TiTaSb (I4/mmm, no. 139), (1 0 0) surface, 4.0 Å film by r2SCAN+SOC => mean density of states in a window of roughly ±0.2 eV centred on EF 1.280 states/eV per atom
Al5As3Sb2 (Cm), (010) surface, 4.2 Å film by r²SCAN => calculated lowest direct bandgap 2.143 eV
HfNi₂Ru₄Zn (Amm2, no. 38) by GGA-PBEsol => bulk modulus 228 GPa
Sc₄PdCu₂Ga (R3̄m, no. 166), (101̄0) surface, 5.3 Å film by HSE => mean density of states in a window of roughly ±0.2 eV centred on EF 0.660 states/eV per atom
Mn₂Fe₂Co₃ (I4/mmm, no. 139), (0 0 1) surface, 9.9 Å film by PET-OMat-S (machine-learned potential) => surface energy 2.56 J m⁻²
KTaO₃ (R3̄, no. 148), (112̄0) surface, 8.1 Å film by rev-vdW-DF2 (remark: doubtful: it includes the strain energy of another functional's geometry) => surface energy 0.68 J m⁻²
BaCaCdAs2 (Cmc21), La substituting for Ba, 1 in 6 by rev-vdW-DF2 => calculated largest gap near EF 0.686 eV, calculated HOMO-LUMO energy gap ΔEHL 0.000 eV
Ti₃MoSi₄ (Pmmm, no. 47), neutral C interstitial, 32-atom cell, from the pure elements by r²SCAN => E_form 0.39 eV
Pt₃Ni₅ (C2/m, no. 12) by HSE (remark: doubtful: the cells may be in different spin or electronic states, so their differences needn't come from the stated change) => mean density of states in a window of roughly ±0.4 eV centred on EF 0.277 states/eV per atom, spin polarisation of the electronic states near the Fermi level -6.87 %, highest spin moment of any atom 1.261 μB
YRuAl₁₁ (P1̄, no. 2), neutral missing Al atom (next to 10 Al), 26-atom cell, from the pure elements by GGA-PBEsol => E_form -0.11 eV
SrGa₂Al (Pnma, no. 62) by GGA-PBEsol => bulk modulus 55 GPa
Co2PtPd (P4/nmm) by SevenNet-l3i5 (machine-learned potential) => G_Hill 77.64 GPa, Young's modulus E in the Hill approximation 199.6 GPa, C11 333.5 GPa, C12 69.86 GPa, C13 120.8 GPa, C33 163.6 GPa
rock-salt LiI, (1 1 0) surface, 8.4 Å film by sX-LDA (remark: doubtful: it includes the strain energy of another functional's geometry) => surface energy 0.24 J m⁻²
HfZr₂C₃ (I4/mmm, no. 139), substitutional P impurity at the C site (next to 4 Hf and 2 Zr), 1 in 15 by r²SCAN => substitutional energy 0.09 eV
CsSnF₂Br (Cm, no. 8), (0 1 0) surface, 3.6 Å film by HSE (remark: doubtful: it includes the strain energy of another functional's geometry) => surface energy 0.10 J m⁻²
Pd₅PbSb (P4/mmm, no. 123) by r²SCAN => mean density of states in a window of roughly ±0.4 eV centred on EF 0.396 states/eV per atom